Simulation summary

| Crystal | Symmetry | Case | Functional | Calculated energy gap [eV] |
|---|---|---|---|---|
| Sn2Se3 | P-3m1 | sheet, 2 layers | rVV10 | 0.0 |
| CaNb2IrPt | Fmm2, no. 42 | - | DFT-LDA | 0.0 |
| Y3Co2Sn3(010) surface | C2/m, no. 12 | 8.6 Å film | HSE12s | 0.0 |
| SrCa2Te3(001) surface | Immm, no. 71 | 6.8 Å film | vdW-DF3-opt2 | 0.7 |
| Nb5Mo4(10-10) surface | P-3m1, no. 164 | 7.8 Å film | HSE12 | 0.0 |
| Ba2BiSbO6 | C2/m | - | GGA-PBEsol | 1.7 |
| YMnAu4(110) surface | P4/mmm, no. 123 | 10.0 Å film | HSE | 0.0 |
| Ca2HfO4 | Pbam | - | GW (G0W0@r2SCAN) | 5.8 |
| La2ScAg(110) surface | P4mm, no. 99 | 20.1 Å film | r2SCAN+SOC | 0.0 |
| WRu3CoSi5 | P4mm, no. 99 | - | HSE | 0.0 |
| CdHgS2 | Pna21 | (100) surface, 10.8 Å film | HSE | 1.8 |
| SrScAs(100) surface | I4/mmm, no. 139 | 8.7 Å film | HSE | 0.0 |
| Pd6CuAs(100) surface | I4/mmm, no. 139 | 4.0 Å film | HSE | 0.0 |
| MgRh2Zn2(100) surface | P4/mbm, no. 127 | 10.3 Å film | r²SCAN | 0.0 |
| ScTe4 | - | slab model of the (100) surface, about 13 Å thick | HSE12s+SOC | 0.4 |
| Cu4ZrS4 | I-42m, no. 121 | - | DFT-LDA | 1.8 |